formula  space group  system  functional  remark  result
a-As2Se3  -  reaction As-As + H2 → As-H + H-As of one molecule with one As-As bond, lowest of all such bonds tested  rev-vdW-DF2 on r2SCAN+rVV10 geometries  the same calculation in r2SCAN+rVV10 missed its lab check on reaction energies; a learned potential made the glass  reaction energy ΔE referenced to the isolated molecule and the bare glass, negative if favorable 0.27 eV
HfZrO4 (hafnium zirconium oxide)  Pc  lanthanum–yttrium defect pair (LaHf–YHf), polar orthorhombic phase, Hf and Zr in alternate (001) planes, charge -1, spin 1/2, about C1 symmetry, nucleus: La with 8 O at 2.29 to 2.98 Å, part of the defect, 2.29 Å from the atom with the most spin  HSE  this charge is never the stable one; the isotropic part lacks core polarization  isotropic hyperfine constant a_iso of ¹³⁹La 134 MHz; anisotropic ¹³⁹La hyperfine coupling constant b (A∥ = a + 2b) 52.7 MHz
reaction Ru(acac)2(CO)2* → Ru(CH3C(O)CC(CH3)O)(acac)(CO)2* + H* on Al-terminated RuAl(100) precovered with 1.9 acac per nm²  -  1.61 nm² cell, acac: acetylacetonate  rev-vdW-DF2  this method missed its lab check on clean surfaces' barriers; an adsorbed state may be short-lived  activation energy from the adsorbed reactant 0.64 eV
third transition state in the aqueous cleavage of the Si-O bond of Si(OH)F2-OH by F⁻ with NH4⁺  -  3 further explicit waters, etchant at 1 mol/L, its parts already together, associative path; at this point: Si-O breaks and H transfer  B3LYP-D4/C-PCM  -  Si–O distance to the leaving group 1.948 Å; imag. freq. (abs. value) 730 cm⁻¹
the reaction RuOF4* → RuF4* + O* on Ru(0001) precovered with 7.9 NH per nm²  -  1.02 nm² cell  RPBE//rev-vdW-DF2  the layer rearranges into a higher form than its reference, and a lower one may exist  activation energy from the adsorbed reactant 0.45 eV; E_TS relative to the gas-phase reactant -1.73 eV; coverage-induced shift of the transition-state energy from its clean-surface value, both relative to the gas phase 1.21 eV
bare (10-10) β-Si3N4  -  Cl atom (bonded to B, and to Si of the surface; one of 2 alike) of intact adsorbed BCl3, adsorbed at an areal density of 0.76/nm²  PBEsol ΔSCF on r2SCAN+rVV10 geometries  not checked against measurements; at best metastable, as a reacted form is lower; a bond of the surface opens  ΔBE(Cl 2p3/2) vs. Cl bonded to B in BCl3(g) 0.13 eV
amorphous In-Ga-Zn-O (In:Ga:Zn = 5:1:3)  -  O atom (bonded to 3 In and 1 Zn; 2.24 Å from the defect) at interstitial H (charge -1; as H on metal; nearest metals In at 1.8 Å, In at 2.0 Å, Zn at 2.5 Å, Zn at 2.7 Å and In at 2.9 Å)  HSE06 on r2SCAN geometries  such values missed their lab check; a learned potential made the glass; usually not the lowest form at this charge  ¹⁷O quadrupole coupling constant (C_Q) 1.45 MHz
CoCl2(10-14) with one added CoCl2 unit  -  reaction Co* + PEt3(g) → Co(PEt3)* at the added Co atom (originally bonded to 4 Cl), 1.49 nm² cell  rev-vdW-DF2//r2SCAN+rVV10  not checked against measurements  ΔE_uptake of the ligand -2.20 eV